Simulation summary

We ran r2SCAN meta-GGA on a-Sn-Zn-O (Sn:Zn = 1:2) containing an H_i defect (154-atom cell, configuration 1) (remark: a learned potential made the glass; not checked against measurements) and found that its mean energy over all O sites, relative to the most stable form found (charge +1) is 0.99 eV and its standard deviation of the energy over all O sites (charge +1) is 0.39 eV.